Compound, Space group, System, measured, Theory, Result
FeLaS3, Pm-3m, -, -, SevenNet-l3i5 (machine-learned potential), Voigt–Reuss–Hill shear modulus 27.46 GPa; Young's modulus E in the Hill approximation 75.80 GPa; C11 167.9 GPa; C12 74.45 GPa; C44 18.95 GPa; Poisson's ratio (Voigt–Reuss–Hill average) 0.380
HfO2 (hafnium oxide), P4_2/nmc, +0.75% (001) biaxial strain, HfO2 (phase not stated): band gap = 6.0 eV (gate dielectric), GGA-PBE, calculated E_gap 4.5 eV
ordered Ta0.5Nb0.5As, Imm2, -1% (001) biaxial strain, -, r2SCAN meta-GGA, cell parameter a 3.407 Å; cell length b 3.421 Å; cell parameter along the c axis 11.88 Å; density ρ 10.16 g/cc; average distance from each atom to its closest neighbor 2.610 Å; shortest center-to-vertex distance in the Nb coordination polyhedron 2.610 Å
Bi2AuSb2, Aea2, -, -, r2SCAN meta-GGA, mean atomic volume 29 A^3/atom